HSE06 run on Lu-Ir-Al compound LuIrAl (P-62m, no. 189) finished: D(E) averaged from about 0.4 eV below to about 0.4 eV above EF = 0.470 states/eV per atom
r2SCAN run on lanthanum yttrium niobium oxide (LaYNb2O8) (I-4, no. 82) (remark: doubtful) finished: CBM effective mass = 3.33 m0
optPBE-vdW run on aluminum nitride (P-6m2, no. 187) finished: computed band gap Eg = 1.96 eV; vs measured: AlN (hexagonal, P63mc): band gap 6.0 eV
GW (G0W0 from r²SCAN) run on MgHg3Te4 (Pmn21) finished: computed largest energy gap near the Fermi level = 0.662 eV, computed gap between the highest occupied and lowest unoccupied levels = 0.662 eV
rev-vdW-DF2 run on Sr-Y-Pd compound Sr3YPd8 (Cm, no. 8) finished: D(E) averaged from about 0.4 eV below to about 0.4 eV above EF = 0.541 states/eV per atom
HSE06 run on RbCs3Br4F4 (Amm2, no. 38) finished: mass density = 3.948 g cm⁻³, average nearest-neighbor distance ⟨dNN⟩ = 2.587 Å, lattice parameter along the a axis = 6.075 Å, b-axis lattice constant = 6.072 Å, unit-cell parameter c = 20.07 Å, average bond length from Rb to its 5 closest atoms = 2.977 Å
r2SCAN run on NbHf4C2N3 (Cm, no. 8), (010) facet, slab thickness = 9.0 Å finished: D(E) averaged from about 0.2 eV below to about 0.2 eV above EF = 0.310 states/eV per atom
r2SCAN run on TiRu3P2 (Pmc21), (110) surface, 9.8 Å film finished: work function = 4.13 eV
r2SCAN run on Mg-In-Ga compound Mg9InGa2 (P4/mmm, no. 123), Ge substitutional on Ga (Ge_Ga), doped with 12.5% germanium finished: ⟨dNN⟩ (dopant site, 12-fold coordination) = 3.062 Å, ΔV_atom/V_atom = -0.098 %
EAM (force field) run on Co-Pd-Au-Ni compound Co2PdAu5Ni6 (C2, no. 5) finished: bulk elastic modulus = 146 GPa
HSE06 run on Ti4TaV3Si8 (Pmm2) finished: D(E) averaged from about 0.4 eV below to about 0.4 eV above EF = 0.406 states/eV per atom
r2SCAN run on Hf-Mo-Pd compound Hf4MoPd3 (P4/mmm, no. 123), neutral Hf on the Mo site (Hf_Mo), 32-atom supercell, referenced to the pure elements finished: formation enthalpy = 0.93 eV
vdW-DF2 run on Zr-Ga compound Zr3Ga5 (Cmcm, no. 63), Na substitutional on Zr (Na_Zr) (9-fold site), substitution level 1/12 finished: substitution energy E_sub = 1.36 eV
r2SCAN run on manganese iron boride (Mn2FeB2) (P4/mbm, no. 127), S substitutional on B (S_B), doped with 25% sulfur finished: lattice parameter along the a axis = 5.649 Å, unit-cell parameter c = 3.131 Å, mean nearest-neighbor distance dNN of the dopant site = 2.069 Å, ΔV_atom/V_atom = 11.90 %
r2SCAN run on cadmium manganese bromide (CdMn2Br6), S substitutional on Br (S_Br) in a sheet, substitution level 1/24 finished: substitution energy E_sub = 1.74 eV
HSE06 run on In2PSb (C2, no. 5), (100) facet, slab thickness = 10.9 Å finished: computed band gap Eg = 1.28 eV
r2SCAN run on Co6Ga2Al4ZnIn (C2/m) finished: average bond length from In to its 6 closest atoms = 2.536 Å, average bond length from Zn to its 6 closest atoms = 2.431 Å
r2SCAN run on Zr3Ni4Bi2Sb2 (Fmm2), Nb substituting for Zr (site 2 of 2), 1 in 9 finished: lattice parameter along the a axis = 8.635 Å, b-axis lattice constant = 8.633 Å, unit-cell parameter c = 12.18 Å, ⟨dNN⟩ (dopant site, 4-fold coordination) = 2.518 Å, ΔV_atom/V_atom = -0.677 %
r2SCAN run on Zn2MgSeTe2 (P3m1, no. 156), neutral Zn self-interstitial (Zn_i), calculated in a cell of 24 atoms finished: max. displacement of host atoms = 0.237 Å
PET-OMAD-S (machine-learned potential) run on magnesium copper arsenide (MgCuAs) (P63mc, no. 186), (11-20) facet, slab thickness = 8.2 Å finished: E_surf = 0.91 J m⁻²
MS1 run on rubidium tin indium chloride (RbSnInCl6) (P312, no. 149) finished: computed min. direct gap = 3.438 eV
r²SCAN+D3(BJ)-ATM run on Sr2Cu3Al6 (P-62m), (10-10) surface, 13.4 Å film finished: computed band gap Eg = 0.00 eV
r2SCAN run on Pd-Au-Ag compound Pd6Au5Ag (P2/m, no. 10), (001) facet, slab thickness = 20.6 Å finished: work function = 5.27 eV
r2SCAN run on In8P5Sb3 (Cm, no. 8), neutral Li interstitial (Li_i), calculated in a cell of 32 atoms finished: max. displacement of host atoms = 0.090 Å
r2SCAN run on FeTeS (P2/m, no. 10) finished: D(E) averaged from about 0.4 eV below to about 0.4 eV above EF = 0.612 states/eV per atom
PBEsol run on CaRuBN (P4/nmm), C substituting for N, 1 in 8 finished: D(E) averaged from about 0.4 eV below to about 0.4 eV above EF = 0.569 states/eV per atom
DD-PBE0 run on Zn4SSe3 (P-4m2) finished: computed largest energy gap near the Fermi level = 2.584 eV, computed gap between the highest occupied and lowest unoccupied levels = 2.584 eV
PBEsol run on Cs2NaTiBr6 (Fm-3m) finished: bulk elastic modulus = 19 GPa
HSE06 run on indium copper hafnium selenide (InCuHfSe3) (Cmcm, no. 63) finished: computed largest energy gap near the Fermi level = 1.220 eV, computed gap between the highest occupied and lowest unoccupied levels = 1.220 eV
r²SCAN+SOC run on MoReSe4 (Pmmn) (remark: doubtful: it includes the strain energy of another functional's geometry) finished: formation enthalpy = -0.44 eV/atom
PBEsol run on TaNa2CsSe3S (Cm, no. 8) finished: mean atomic volume = 31.1 A^3/atom
PBEsol run on titanium iron platinum antimonide (Ti2FePtSb2) (I-42d, no. 122) finished: min. optical phonon freq. at Γ (imag. as negative) = 98.96 1/cm